First-principles data

aqueous [Ru(C2H5O7P2)(H2O)4], octahedral, doublet, ligand bound by 2 phosphoryl O, protonated at alcohol O and phosphoryl O; ligand, in any protonation state: 1-hydroxyethane-1,1-diphosphonate by ωB97M-V/SMD//B3LYP-D4 with no outer waters => intrinsic atomic orbital partial charge on ruthenium 1.37 e, intrinsic atomic orbital charge on the 1-hydroxyethane-1,1-diphosphonate ligand -2.03 e, ⟨q_IAO⟩ of the H₂O ligands 0.17 e, most positive IAO partial charge among the hydrogen atoms 0.449 e, unpaired spin population on the Ru atom 0.90
monocation [Ru(H₂P₂O₇)(H₂O)₅]⁺ in water solution, octahedral, doublet, ligand bound by 1 phosphoryl O, protonated at phosphoryl O ×2; ligand, in any protonation state: pyrophosphate by ωB97M-V/SMD//B3LYP-D4 with no outer waters => intrinsic atomic orbital partial charge on ruthenium 1.42 e, total IAO charge on coordinated H₂P₂O₇ -1.35 e, ⟨q_IAO⟩ of the H₂O ligands 0.19 e, most positive IAO partial charge among the hydrogen atoms 0.452 e, unpaired spin population on the Ru atom 0.92
monocation [Ru(OH)₂(H₂O)₄]⁺ in water solution, doublet state, octahedral geometry by ωB97M-V/SMD//B3LYP-D4 with no outer waters => intrinsic atomic orbital partial charge on ruthenium 1.33 e, ⟨q_IAO⟩ of the H₂O ligands 0.18 e, average OH ligand charge (IAO) -0.52 e, most positive IAO partial charge among the hydrogen atoms 0.440 e, unpaired spin population on the Ru atom 0.84